Simulation summary

formula, symmetry, system, method, remark, result
W(110) with no preadsorbed species, -, "band of the bend of NH bonded to C and two W (mixed with the bend of CH bonded to two C and W; the higher in wavenumber of 2 such; 2 modes per cell) at the reacting site after the step aniline → NHPh* + H* (aniline dissociates at a bond to H), simulation cell of 1.1 nm²", r2SCAN+rVV10, such values missed their lab check in r2SCAN+rVV10; the product may have lower forms, intensity-weighted centroid of the harmonic frequencies 1211 cm-1; ω_harm (D in place of H) 957 cm-1
*SiCl2I → *SiClI + *Cl on the Co/Si-terminated CoSi2(110) facet, -, -, RPBE//rev-vdW-DF2, not checked against measurements, ΔE of reaction with adsorbates at infinite separation 0.21 eV
ferroelectric orthorhombic (Pca2_1) Hf0.5Zr0.5O2(001) sandwiched between RuAl(110) electrodes under short-circuit conditions, -, "8 cation planes thick, ordered alloy, CsCl-type RuAl strained to fit the film, abrupt single-domain model, polarization counted from cubic fluorite, with 1 O removed for each outermost cation at its top interface, polarized away from the top interface", r2SCAN+rVV10, not checked against measurements, out-of-plane polarization ratio P_mid-film/P_bulk 103 %
bare (111)-oriented platinum surface, -, "Ru atom (bonded to 4 O) of intact adsorbed RuO4, coverage = 0.94/nm2", PBEsol ΔSCF on r2SCAN+rVV10 geometries, not checked against measurements; less sure for a transition metal in a compound, Ru 3d5/2 BE shift from Ru with 4 bonded O neighbors in RuO4 vapor (WF of the adsorbate-free surface added) -6.40 eV
vacant In site near the interface of Al2O3 with In-terminated InP(001), -, "distance into InP from interface 1 of 0.2 Å, interface 1 being the upper (001) face of InP with cation termination, against Al2O3, neighbours 3 O + 2 P", HSE06, one site in one model; the defect moves or rebonds away from this site; includes a wider rearrangement of the stack; this method missed its lab check, U_eff (q = +2) -1.65 eV; U_eff (q = +1) 3.24 eV
"a single Ir adatom at a B step (with a triangular microfacet), with Ti in every second site of its edge, of Ir(111)", -, -, PBEsol, "the same calculation in r2SCAN+rVV10 missed its lab check on barriers; the adatom is metastable, as it's lower once it enters or rearranges the surface; the added element's arrangement is assumed", "energy barrier for an adatom at the upper step edge to descend by exchange with a step-edge atom 0.174 eV; step-edge (Ehrlich–Schwoebel) barrier for interlayer exchange, descent saddle minus terrace saddle -0.752 eV"
"layer-ordered lanthanum-substituted HfO2 in the polar oIII phase (Pca2_1, 12.5 cat.% dopant filling consecutive cation planes in turn normal to a, compensated by V_O on 3.12% of the O sublattice)", -, "Hf28La4O62 cell, zero applied stress, homogeneous P reversal with polar → spacer and spacer → polar layer transformation", r2SCAN+rVV10, not checked against measurements, "ΔEsw (switching barrier) 80.0 meV per formula unit; energy difference between the reversed and initial states at fixed dopant positions 48.1 meV per formula unit; spontaneous polarisation along c, taken as half the switched charge 43.7 μC/cm2"
"bare Si(111), with adatoms and rest atoms (2×2)", -, "surface Si atom (bonded to 3 Si, and to Mo of the adsorbate; 1.2 Å below the adsorbate-free surface's top heavy atom) beside reacted MoO2Cl2 (split into ClMoO2 (on Si) and Cl (on Si)), coverage = 0.65/nm2", r2SCAN ΔSCF on r2SCAN+rVV10 geometries, "its lab check passed, but had no case like this; the real surface's full reconstruction is left out; other products may be lower; less sure, as electrons probably drifted into a level that the hole pulls down", "Si 2p3/2 binding energy (referenced to the vacuum level of the adsorbate-free surface, calibrated to one measured line) 103.92 eV; Si 2p3/2 binding energy shift relative to the substrate peak -0.16 eV; final-state contribution to the Si 2p3/2 core-level shift relative to the substrate peak 0.03 eV"
ordered Hf0.5Zr0.5O2, Pc, "oxygen interstitial, net spin moment: 0 μB for charge 0, 1 μB for charge -1", HSE06, one charge is never the lowest (negative U), E(0/1-) - E_VBM 2.89 eV; E_CBM - E(0/1-) 2.72 eV
Al2O3/Al0.25Ga0.75N(0001) interface, -, O atom (bonded to 3 Al at 1.71 to 1.86 Å; 5.0 Å from the defect's centre; 5.1 Å into the amorphous Al2O3 from the interface at the Ga face (0001) of Al0.25Ga0.75N) at an O vacancy (charge 0; 3.6 Å into the amorphous Al2O3 from the interface at the Ga face (0001) of Al0.25Ga0.75N) in a stack, HSE06 ΔSCF, atoms' shifts narrowly missed their lab check; one small model of the interface; the glass has partly ordered, O 1s core-level shift with respect to the mean binding energy in the interior of a-Al2O3 without the defect -0.45 eV
an extra La atom in amorphous Ta3N5, -, Fermi level at mid-gap, PBEsol on r2SCAN geometries, not checked against measurements; a learned potential made the glass, q of the most stable charge state 3 e
WSi2, I4/mmm, "Sb migration by the vacancy mechanism, on Si's site, paired with a vacancy of Si, rich limits set by the pure elements or spontaneous vacancies, ignoring other compounds", optB86b-vdW on r2SCAN geometries, the same calculation in r2SCAN missed its lab check; may not be converged with the cell's size; diffusion in real samples may be far faster, Q with thermal equilibrium vacancies (W-rich limit) 1.45 eV; Q with thermal equilibrium vacancies (Si-rich limit) 1.91 eV
the reaction HCHO* → HCO* + H* on Rh(111) precovered with 1.3 hfac per nm², -, "1.57 nm² cell, hfac: hexafluoroacetylacetonate", harmonic transition-state theory on r2SCAN+rVV10//rev-vdW-DF2, the same calculation in rev-vdW-DF2 missed its lab check on clean surfaces' barriers; the slab's lower magnetic state isn't used, "log10 of the forward rate constant in s⁻¹ at 200 °C 13.0; log10 of the forward rate constant in s⁻¹ at 300 °C 13.1; log10 of the forward rate constant in s⁻¹ at 400 °C 13.1; log10 of the reverse rate coefficient in s⁻¹ per surface site at 300 °C, for unit coverages of the reacting species 7.1"
non-crystalline In–Ga–Zn oxide with [In]:[Ga]:[Zn] = 1:3:2, -, "O atom (neighbours Ga at 1.86 Å (which has 4 O), Ga at 2.04 Å (5 O), Zn at 2.14 Å (5 O), In at 2.41 Å (6 O); 2.33 Å from the defect) at an O vacancy (charge +2; the missing O was bonded to 2 Ga and 1 Zn; nearest metals Ga at 2.0 Å, Zn at 2.2 Å, Ga at 2.2 Å, Ga at 2.9 Å and Ga at 2.9 Å)", r2SCAN with half a core hole, such values missed their lab check; a learned potential made the glass, shift in the O K-edge absorption threshold with respect to the same atom without the defect 0.03 eV; E_centroid(with defect) − E_centroid(without defect) for the same atom's O K-edge absorption -0.09 eV
diamond (carbon), -, "aluminum–vacancy pair, charge -2, spin 1/2, about C2h symmetry, nucleus: C with 3 C at 1.51 to 1.53 Å and 1 Al at 2.00 Å, 2.72 Å from the atom with the most spin, mean of 2 alike", DD-PBE0 on HSE06 geometries, -, carbon-13 contact hyperfine coupling -4.56 MHz; anisotropic ¹³C HFC A_aniso (A∥ = A_iso + 2A_aniso) -0.12 MHz; spin-up minus spin-down electron count in the atom's Voronoi cell 0.000 electrons
"β-Si3N4(10-10) (NH2: 4.5 nm⁻², NH: 4.5 nm⁻²)", -, "band of the N-H stretch of weakly hydrogen-bonded NH bonded to Hf and Si (one mode per cell) at the reacting site after the step N-H* + Hf(NMe2)4 → N-Hf(NMe2)3* + HNMe2, simulation cell of 1.3 nm²", PBEsol, "not checked against measurements; the product may have lower forms; rough, from few k-points", "infrared intensity per cell, sum of the two in-plane polarizations 110 km/mol"